Simulation summary

- bare Ru(0001) surface, 1-hexyne adsorbed, in-plane cell area 1.01 nm², pressure of the gas 10 Pa: transition-state theory on rev-vdW-DF2//r²SCAN+rVV10 (remark: this method missed its lab check on desorption) log10 of the equilibrium fractional coverage by the intact molecule, ignoring reactions (250 °C) 0.0
- amorphous SiO2 with 4.1 OH/nm², MoF6 adsorbed on a full inhibitor layer of acetylacetone (enol) (bound by Hacac → C5H7O2* + H*; 0.7 per nm²), in-plane cell area 1.45 nm², pressure of the gas 10 Pa: transition-state theory on optB88-vdW//r²SCAN+rVV10 (remark: not checked against measurements; one patch of a glass that a learned potential made; the slab has a lower form; with estimated vibrations) log10 of the equilibrium fractional coverage by the intact molecule, ignoring reactions (400 °C) -5.9
- TiN(111), with a full layer of O in the places of the next N, and H on one O in three, trichloro(cyclopentadienyl)hafnium adsorbed, 0.93 nm² cell, gas at 10 Pa: transition-state theory on r²SCAN+rVV10 (remark: not checked against measurements) log10 of the equilibrium fractional coverage by the intact molecule, ignoring reactions (250 °C) -5.9
- bare Mo(110) surface, pyrrole adsorbed, in-plane cell area 1.12 nm², pressure of the gas 10 Pa: transition-state theory on rev-vdW-DF2//r²SCAN+rVV10 (remark: this method missed its lab check on desorption) log10 of the equilibrium fractional coverage by the intact molecule, ignoring reactions (250 °C) 0.0